We ran RPBE on Ag diffusion in bulk fcc Ir (remark: the same calculation in r2SCAN missed its lab check) and found that its activation energy for migration of the Ag–vacancy pair on Ir sites is 2.42 eV.
We ran DFT-PBEsol on Ag hopping along the Ir/TiN coincidence interface (Ir(111) ∥ TiN(111), Ti-terminated) (matched at 16:13 surface cells, rotated by 13.9°, TiN strained by 0.8% and 0.8%) (remark: the same calculation in r2SCAN missed its lab check; an idealized interface; metastable, as the host can rebuild around the defect) and found that its activation energy for migration of the Ag–vacancy pair on Ir sites along [-101] is 2.71 eV and its activation energy for migration of the Ag–vacancy pair on Ir sites along [1-21] is 2.71 eV.